Computed values

[PBEsol] CaCl2 (Fm-3m, no. 225): highest phonon frequency at q = 0 for the cell used in the calculation = 227.0 cm-1
[HSE06] ordered In0.5Ga0.25Al0.25P0.75Sb0.25 (Cm, no. 8): highest phonon frequency at q = 0 for the cell used in the calculation = 387.3 cm-1, mixing enthalpy with respect to R3m In3AlP3Sb and R3m Ga3AlP3Sb = 11.99 meV atom⁻¹
[PBEsol] Sr3SSe2 (Immm, no. 71): highest phonon frequency at q = 0 for the cell used in the calculation = 211.9 cm-1
[PBEsol] Ag2O (P4_2/mnm, no. 136): highest phonon frequency at q = 0 for the cell used in the calculation = 414.9 cm-1